Calculated properties

Crystal  Symmetry  System  Method  Remark  Result
Cu$_2$Te  No. 63  -  PBEsol+D3  -  density of states within about 0.4 eV of the Fermi energy 0.386 states/eV per atom
Ni$_4$CuAl$_3$  No. 123  neutral Ni on the Cu site (Ni$_{\mathrm{Cu}}$), 32-atom cell, from the pure elements  r2SCAN meta-GGA  -  E$_{form}$ 0.19 eV
W3VS7Se  P3m1  Br substituting for Se, 1 in 4  rVV10  -  energy of substitution 0.59 eV
ordered In$_{0.125}$Al$_{0.875}$As  No. 25  neutral As monovacancy (V$_{\mathrm{As}}$) (site 2 of 6), 32-atom cell  B3PW91  -  calculated E$_{LUMO}$ − E$_{HOMO}$ 0.000 eV; maximum atom-resolved spin moment 0.061 μB
Co$_2$NiIr$_2$Al$_5$  No. 8  -  r2SCAN meta-GGA  -  avg. distance from Ni to its 8 NNs 2.525 Å; avg. distance from Ir to its 8 NNs 2.543 Å
Y6ZnSe5  C2/m  -  DFT (PBEsol)  -  elastic Debye temperature θ$_D$ 317.2 K
ScHf$_2$Rh$_4$Zn  No. 166  (10-10) slab, 5.2 Å film  HSE12s  doubtful  density of states within about 0.2 eV of the Fermi energy 0.473 states/eV per atom
ordered In$_{0.5}$Al$_{0.5}$P$_{0.5}$Sb$_{0.5}$  No. 9  (010) slab, 8.5 Å film  PBEsol+D3(BJ)  doubtful: it includes the strain energy of another functional's geometry  γ$_{surf}$ 0.90 J/m^2